DFT results

| compound | symmetry | case | theory | remark | ΔE_f [eV/atom] |
|---|---|---|---|---|---|
| SrMnIn3 | Pm-3m, No. 221 | - | PBEsol | - | -0.15 |
| TiCo7 | Fm-3m | - | LDA | - | -0.09 |
| Ti2Cr2C3 | C2/m | - | revTPSS | doubtful: it includes the strain energy of another functional's geometry | -0.60 |
| BaCu2O3 | Cmmm, No. 65 | - | RPA@r2SCAN | doubtful: it includes the strain energy of another functional's geometry | -1.42 |
| Ti2MnIn | P4/mmm | - | MS-B86bl | - | -0.28 |
| HfZr2VN4 | C2, No. 5 | - | MACE-MPA-0 (machine-learned potential) | - | -1.56 |
| lead scandium tantalum oxide (Pb2ScTaO6) | Pmm2, No. 25 | - | PBEsol | - | -2.43 |
| Ni9AlSn2 | I4/mmm | I4/mmm order with 67% unlike pairs | PBEsol | - | -0.29 |